Calculated properties

MgO, hydrogen interstitial migration, 1+ charge state
functional: RPA+ on r2SCAN's orbitals
remark: this method missed its lab check
E_mig for diffusion in three dimensions: 0.43 eV

Zn3Te2Se (Cc, no. 9), fluorine dopant on a selenium site, growth conditions giving the lowest defect formation energy
functional: r2SCAN+rVV10 with HSE06 band edges
energy of defect formation with the Fermi level at the gap centre: 1.75 eV

hcp Zn(10-11) surface, outermost layer Zn, subsurface Zn
functional: DFT-r2SCAN
mean in-plane tensile surface stress: 2.3 N/m

CuMg2GaS4(110) surface (I-42m, no. 121), outermost layer CuGaS2, subsurface Mg2S2, from the bulk band edges
functional: DFT-HSE06
EA: 3.61 eV